DFT results

Within DD-RSH-CAM, an O monovacancy in tetragonal scheelite bismuth vanadate (remark: further charges may be stable) is found to have a transition level above valence band (+2/+1) of 1.87 eV and a transition level below conduction band (+2/+1) of 2.03 eV. Within r²SCAN, CaY4Ag5 (001) (P4/mmm) (Ca termination above Ag) is found to have a work function of 3.2 eV. Within r²SCAN with HSE06 band edges, a Ca monovacancy in Ca2PdO4 (Pbam) is found to have a transition level above valence band (-1/-2) of 0.97 eV and a transition level below conduction band (-1/-2) of 1.47 eV. The C-S pair (C_O–S_O) in monoclinic hafnium oxide (P21/c) was studied in r²SCAN (remark: the host may rearrange around C_O–S_O(+8); C_O–S_O(+8) may not be converged; a level of C_O–S_O may be missing), where its metastable transition level above valence band (+8/+7) equals 0.32 eV. Within r²SCAN+rVV10, the (20-1) surface of CuC4N2H4Cl2 (C2/m) (ending in 2 H over 2 C, from the bulk band edges) is found to have an ionization potential of 6.1 eV. Within HSE06, pyrite-type tin dioxide (110) (Pa-3) (O termination above Sn2O2, from the bulk band edges) is found to have an ionization potential of 8.3 eV. In the lab, SnO2 (P42/mnm) shows an ionisation energy of 8.6 eV. An O interstitial in Cd2B2O5 (cadmium pyroborate) (P-1) was studied in r²SCAN with HSE06 band edges, where its transition level above valence band (+1/0) equals 0.94 eV, its transition level below conduction band (+1/0) equals 3.42 eV, its transition level above valence band (0/-1) equals 1.95 eV, its transition level below conduction band (0/-1) equals 2.41 eV, its transition level above valence band (-1/-2) equals 1.96 eV and its transition level below conduction band (-1/-2) equals 2.40 eV. Within r²SCAN, AuCu3-type YSn3 (100) (YSn termination above 2 Sn) is found to have a work function of 3.6 eV.